Calculated properties

[r²SCAN with spin–orbit coupling] GaNbF6 [No. 148], valence-band holes: S at carrier concentration 1e+18 cm⁻³ and T = 900 K = 790 uV/K, S at carrier concentration 1e+19 cm⁻³ and T = 900 K = 591 uV/K, S at carrier concentration 1e+20 cm⁻³ and T = 900 K = 393 uV/K, S at carrier concentration 1e+21 cm⁻³ and T = 900 K = 195 uV/K
[r²SCAN with spin–orbit coupling] SrBiO2I [Cmcm], electrons: S at carrier concentration 1e+18 cm⁻³ and T = 900 K = -689 uV/K, S at carrier concentration 1e+19 cm⁻³ and T = 900 K = -490 uV/K, S at carrier concentration 1e+20 cm⁻³ and T = 900 K = -293 uV/K, S at carrier concentration 1e+21 cm⁻³ and T = 900 K = -109 uV/K
[HSE06 with spin–orbit coupling] InAlSeS2 [No. 36], free carriers (electrons): S at carrier concentration 1e+18 cm⁻³ and T = 900 K = -518 uV/K, S at carrier concentration 1e+19 cm⁻³ and T = 900 K = -326 uV/K, S at carrier concentration 1e+20 cm⁻³ and T = 900 K = -174 uV/K, S at carrier concentration 1e+21 cm⁻³ and T = 900 K = -103 uV/K
[r²SCAN with spin–orbit coupling] apatite-type Ba2La3Si3O12F, valence-band holes (remark: The holes are so heavy that they may hop rather than move in bands, which the calculation assumes): S at carrier concentration 1e+18 cm⁻³ and T = 900 K = 809 uV/K, S at carrier concentration 1e+19 cm⁻³ and T = 900 K = 611 uV/K, S at carrier concentration 1e+20 cm⁻³ and T = 900 K = 413 uV/K, S at carrier concentration 1e+21 cm⁻³ and T = 900 K = 221 uV/K
[r²SCAN with spin–orbit coupling] Sr2Al2GeO7 [No. 4], free carriers (electrons): S at carrier concentration 1e+18 cm⁻³ and T = 900 K = -534 uV/K, S at carrier concentration 1e+19 cm⁻³ and T = 900 K = -338 uV/K, S at carrier concentration 1e+20 cm⁻³ and T = 900 K = -156 uV/K
[HSE06 with spin–orbit coupling] Sr2ScInS5 [No. 36], valence-band holes: S at carrier concentration 1e+18 cm⁻³ and T = 900 K = 700 uV/K, S at carrier concentration 1e+19 cm⁻³ and T = 900 K = 503 uV/K, S at carrier concentration 1e+20 cm⁻³ and T = 900 K = 310 uV/K, S at carrier concentration 1e+21 cm⁻³ and T = 900 K = 147 uV/K
[r²SCAN with spin–orbit coupling] C12H2AgBr2N4 [No. 2], valence-band holes (remark: The undoped crystal's own electrons and holes change the coefficient by 10 μV/K or more up to 10¹⁸ per cm³ at 300 K, up to 10²⁰ at 600 K and up to 10²⁰ at 900 K, and the second set's often at heavier doping and lower temperature too. Those values hang on the gap, and on giving electrons and holes the same relaxation time. r2SCAN usually makes a gap too narrow. HSE06 gives these bands a gap of 0.55 eV): S at carrier concentration 1e+18 cm⁻³ and T = 900 K = 64 uV/K, S at carrier concentration 1e+19 cm⁻³ and T = 900 K = 73 uV/K, S at carrier concentration 1e+20 cm⁻³ and T = 900 K = 138 uV/K, S at carrier concentration 1e+21 cm⁻³ and T = 900 K = 90 uV/K
[r²SCAN with spin–orbit coupling] K3VO2(SO4)2 [P21], holes (remark: The holes are so heavy that they may hop rather than move in bands, which the calculation assumes): S at carrier concentration 1e+18 cm⁻³ and T = 900 K = 881 uV/K, S at carrier concentration 1e+19 cm⁻³ and T = 900 K = 683 uV/K, S at carrier concentration 1e+20 cm⁻³ and T = 900 K = 485 uV/K, S at carrier concentration 1e+21 cm⁻³ and T = 900 K = 289 uV/K
[r²SCAN with spin–orbit coupling] Ba2MgH6 [No. 164], valence-band holes: S at carrier concentration 1e+18 cm⁻³ and T = 900 K = 770 uV/K, S at carrier concentration 1e+19 cm⁻³ and T = 900 K = 571 uV/K, S at carrier concentration 1e+20 cm⁻³ and T = 900 K = 373 uV/K, S at carrier concentration 1e+21 cm⁻³ and T = 900 K = 177 uV/K
[r²SCAN with spin–orbit coupling] BaCdS2 [Pnma], holes: S at carrier concentration 1e+18 cm⁻³ and T = 900 K = 727 uV/K, S at carrier concentration 1e+19 cm⁻³ and T = 900 K = 528 uV/K, S at carrier concentration 1e+20 cm⁻³ and T = 900 K = 330 uV/K, S at carrier concentration 1e+21 cm⁻³ and T = 900 K = 135 uV/K
[HSE06 with spin–orbit coupling] Sr3(AsO4)2 [No. 166], free carriers (electrons): S at carrier concentration 1e+18 cm⁻³ and T = 900 K = -521 uV/K, S at carrier concentration 1e+19 cm⁻³ and T = 900 K = -325 uV/K, S at carrier concentration 1e+20 cm⁻³ and T = 900 K = -146 uV/K
[r²SCAN with spin–orbit coupling] Bi2(SO4)(TeO3)2 [No. 15], valence-band holes (remark: The holes are so heavy that they may hop rather than move in bands, which the calculation assumes): S at carrier concentration 1e+18 cm⁻³ and T = 900 K = 856 uV/K, S at carrier concentration 1e+19 cm⁻³ and T = 900 K = 658 uV/K, S at carrier concentration 1e+20 cm⁻³ and T = 900 K = 460 uV/K, S at carrier concentration 1e+21 cm⁻³ and T = 900 K = 264 uV/K
[HSE06 with spin–orbit coupling] Sr2Hf7O16 [No. 148], free carriers (electrons): S at carrier concentration 1e+18 cm⁻³ and T = 900 K = -791 uV/K, S at carrier concentration 1e+19 cm⁻³ and T = 900 K = -593 uV/K, S at carrier concentration 1e+20 cm⁻³ and T = 900 K = -394 uV/K, S at carrier concentration 1e+21 cm⁻³ and T = 900 K = -198 uV/K
[HSE06 hybrid DFT] monoclinic ErNbO4, valence-band holes: S at carrier concentration 1e+18 cm⁻³ and T = 900 K = 803 uV/K, S at carrier concentration 1e+19 cm⁻³ and T = 900 K = 605 uV/K, S at carrier concentration 1e+20 cm⁻³ and T = 900 K = 408 uV/K, S at carrier concentration 1e+21 cm⁻³ and T = 900 K = 222 uV/K
[HSE06 with spin–orbit coupling] MgCdSe2 [Pmc21], electrons: S at carrier concentration 1e+18 cm⁻³ and T = 900 K = -415 uV/K, S at carrier concentration 1e+19 cm⁻³ and T = 900 K = -224 uV/K, S at carrier concentration 1e+20 cm⁻³ and T = 900 K = -79 uV/K
[HSE06 with spin–orbit coupling] CaAl12Si4O27 [No. 147], valence-band holes (remark: The holes are so heavy that they may hop rather than move in bands, which the calculation assumes): S at carrier concentration 1e+18 cm⁻³ and T = 900 K = 881 uV/K, S at carrier concentration 1e+19 cm⁻³ and T = 900 K = 682 uV/K, S at carrier concentration 1e+20 cm⁻³ and T = 900 K = 484 uV/K, S at carrier concentration 1e+21 cm⁻³ and T = 900 K = 286 uV/K